First-principles data

Calculations on Rb2Mg(CO3)2 [#166] with DFT-r2SCAN yield an electrons per atom (filled shells, Rb 4p) of 6.0, a band centre from the valence band top (filled shells, Rb 4p) of -9.46 eV, an electrons per atom (filled shells, C 2p) of 1.4, a band centre from the valence band top (filled shells, C 2p) of -6.16 eV, an electrons per atom (filled shells, O 2p) of 4.9 and a band centre from the valence band top (filled shells, O 2p) of -3.33 eV.